- Si–Si bond cleavage in the SiGe cluster model Si(OH)3-Si(GeH3)3 by F⁻ in aqueous solution, 3 further explicit waters, etchant at 1 mol/L, associative path: ωB97M-V/SMD//B3LYP-D4 (remark: this method missed its lab check) in vacuo electronic energy contribution to the free energy of activation at 25 °C -140.3 kJ/mol, continuum solvation component of the Gibbs free energy barrier at 25 °C 94.5 kJ/mol, ΔZPVE term in ΔG‡ (25 °C) 19.3 kJ/mol, thermal enthalpy part of the Gibbs energy barrier at 25 °C -7.1 kJ/mol, −TΔS‡ at 25 °C 74.0 kJ/mol
- aqueous Si(OH)2F-OSiH3 + HF reaction (Si–O cleavage, SiO2 cluster model), 2 further explicit waters, etchant at 1 mol/L, associative path: ωB97M-V/SMD//B3LYP-D4 (remark: this method missed its lab check) in vacuo electronic energy contribution to the free energy of activation at 25 °C -27.7 kJ/mol, continuum solvation component of the Gibbs free energy barrier at 25 °C 9.7 kJ/mol, ΔZPVE term in ΔG‡ (25 °C) 9.3 kJ/mol, thermal enthalpy part of the Gibbs energy barrier at 25 °C -4.6 kJ/mol, −TΔS‡ at 25 °C 59.4 kJ/mol